Q: What does HSE06 ΔSCF on r²SCAN geometries give for an O atom (of a hydroxyl; neighbours Zn at 2.12 Å (which has 3 O), In at 2.18 Å (5 O), In at 2.32 Å (5 O); H at 0.967 Å; 0.97 Å from the defect) at interstitial H (charge -1; as a hydroxyl; nearest metals In at 2.5 Å, Zn at 2.6 Å, In at 2.8 Å, Zn at 2.8 Å and Zn at 2.8 Å) in low-density amorphous InGaZnO4 (4.75 g/cm³) (remark: a learned potential made the glass; metals trap two of the electrons, and in HSE06 such forms are almost never as stable as charge +1; includes a lasting rearrangement of the glass; without the cell's charged background, about 0.2 eV higher per unit of positive charge)?
A: The ΔBE(O 1s) relative to the O mean in the defect-free film is 1.47 eV.